First-principles data

YPd5Al4 in P4/mmm, -1.5% [100] uniaxial strain
functional: HSE
V/N: 15.4 Å³ per atom

Ta3NbW2Ru2 in Pmm2
functional: r2SCAN+rVV10
V/N: 16.2 Å³ per atom

PtGe6S2Se5 in C2/m, external pressure of 1 GPa
functional: MACE-MPA-0 (machine-learned potential)
V/N: 22.5 Å³ per atom

La2YBiTe2 in Imm2
functional: HSE12
V/N: 33.0 Å³ per atom